Crystal & Space group & Case & Method & Remark & Defect formation energy [eV] \\
\hline
AuSrAs & #187 & neutral Au vacancy (V_Au) (site 2 of 2), 36-atom simulation cell, with respect to the elemental phases & SOGGA & doubtful: it includes the strain energy of another functional's geometry & 0.8 \\
HgLi2HF6 & #12 & neutral Li interstitial (Li_i), 30-atom simulation cell, with respect to the elemental phases & HSE06 & doubtful: it includes the strain energy of another functional's geometry & -5.2 \\
NbHfO4 & #113 & neutral Nb vacancy (V_Nb), 24-atom simulation cell, with respect to the elemental phases & OFR2 & doubtful: it includes the strain energy of another functional's geometry & 4.2 \\
Zr4AsN2S & #187 & neutral N interstitial (N_i), 32-atom simulation cell, with respect to the elemental phases & r2SCAN & - & 2.7 \\
VSrNaF6 & #149 & neutral F vacancy (Vac_F), 27-atom simulation cell, with respect to the elemental phases & HSE06 & doubtful: it includes the strain energy of another functional's geometry & 5.9 \\
ordered ScGa2.5Al0.5 & #55 & neutral Al interstitial (Al_i), 32-atom simulation cell, with respect to the elemental phases & PET-MAD-S 1.6 (machine-learned potential) & - & 1.5 \\
ordered SnSe0.25Te0.75 & #13 & neutral Sn-on-Se antisite defect (Sn_Se), 32-atom simulation cell, with respect to the elemental phases & mBEEF & doubtful: it includes the strain energy of another functional's geometry & 1.0 \\
Ti4N & #65 & neutral Ti vacancy (V_Ti) (14-fold site), supercell of 30 atoms, under titanium-rich conditions & LDA & doubtful: it includes the strain energy of another functional's geometry & 3.5 \\
NiRh & #141 & neutral Ni vacancy (V_Ni), supercell of 36 atoms, under rhodium-rich conditions & r2SCAN & - & 1.4 \\
RuTiBa2O6 & #123 & neutral O interstitial (O_i), 30-atom simulation cell, with respect to the elemental phases & LDA & doubtful: it includes the strain energy of another functional's geometry & 1.2 \\
AgFr2SbCl6 & #225 & neutral Cl vacancy (V_Cl), 30-atom simulation cell, with respect to the elemental phases & r²SCAN+D3(BJ) & - & 3.0 \\
Al4As3Sb & I212121 & neutral H interstitial, 32-atom cell, from the pure elements & r²SCAN+D4 & doubtful & 2.0 \\